DFT results

Within AM05, Ir5Co (space group Amm2) (spins parallel) is found to have a volume of 13.4 Å³/atom.

Within MACE-MPA-0 (machine-learned potential), RuCuAl4 (space group P4/mmm) (+0.75% biaxial strain in the (001) plane) is found to have a volume of 16.7 Å³/atom.

K3Mg2F7 (space group I4/mmm) (-1% biaxial strain in the (001) plane) was studied in DFT (PBEsol), where its volume equals 13.7 Å³/atom.

Within vdW-DF-cx, Zn2InSb2 (space group I4/mmm) (-1.2% biaxial strain in the (110) plane) is found to have a volume of 24.0 Å³/atom.